tetragonal K₄CuSe₃ [I4/m, #87], spin-unpolarized by r²SCAN -> enthalpy of formation -1.03 eV atom⁻¹
tetragonal CrVMoO₆ [P4₂nm, #102] by r2SCAN+U -> enthalpy of formation -2.26 eV atom⁻¹
monoclinic CuMn₂(HAsO₄)₂(OH)₂ [P2₁/c, #14] by r²SCAN -> enthalpy of formation -1.34 eV atom⁻¹
orthorhombic LiAuCl₂ [Ibam, #72] by r2SCAN+rVV10 -> enthalpy of formation -1.18 eV atom⁻¹
orthorhombic Ca₂BeN₂ [Ibam, #72] by HSEsol -> enthalpy of formation -0.96 eV atom⁻¹
orthorhombic BeCO₃ (beryllium carbonate) [Pna2₁, #33] by PBE0 -> enthalpy of formation -1.97 eV atom⁻¹; vs measured: BeCO3 (phase not stated): formation enthalpy -1025.1 kJ/mol (298.15 K)
ThTiAsH [P4/nmm] by PBEsol -> enthalpy of formation -0.89 eV atom⁻¹
orthorhombic Pt₂CuAl [Cmmm, #65] by r²SCAN -> enthalpy of formation -0.71 eV atom⁻¹
trigonal LiHgZr₂Te₄ [P3̄m1, #164] by r²SCAN -> enthalpy of formation -0.94 eV atom⁻¹
Li3W2N4 [R-3m] by r²SCAN -> enthalpy of formation -0.78 eV atom⁻¹
NiBeP [Pnma] by PBE -> enthalpy of formation -0.35 eV atom⁻¹
CrSbO3 [Pnma] by r²SCAN -> enthalpy of formation -1.72 eV atom⁻¹
tetragonal CrZnAl₂ [I4/mmm, #139] by r²SCAN -> enthalpy of formation -0.10 eV atom⁻¹
triclinic Cu₃(PO₄)₂ (cupric phosphate) [P1̄, #2] by r²SCAN -> enthalpy of formation -1.67 eV atom⁻¹; vs measured: formation enthalpy -2231.4 kJ/mol (298 K)
orthorhombic Tl₂AgCuTe₂ [Pmn2₁, #31] by r2SCAN+rVV10 -> enthalpy of formation -0.20 eV atom⁻¹
triclinic TaI₅ (tantalum(V) iodide) [P1̄, #2] by rev-vdW-DF2 -> enthalpy of formation -0.43 eV atom⁻¹; vs measured: TaI5 (phase not stated): formation enthalpy -79.7 kcal/mol (298 K)